melt-quenched amorphous 74.8La2O3·12.1Al2O3·13.1HfO2 by r2SCAN+rVV10 (remark: a learned potential made the glass) -> density 6.217 g/cm³, Young's modulus 89.904 GPa, mean coordination of the cations 6.206, mean bond length 2.380 Å, formation energy -3.646 eV/atom
melt-quenched amorphous 79.5SiO2·7.2Al2O3·7.2P2O5·6Y2O3 by r2SCAN+rVV10 (remark: a learned potential made the glass) -> density 2.611 g/cm³, Young's modulus 75.787 GPa, mean coordination of the cations 4.242, mean bond length 1.730 Å, formation energy -2.992 eV/atom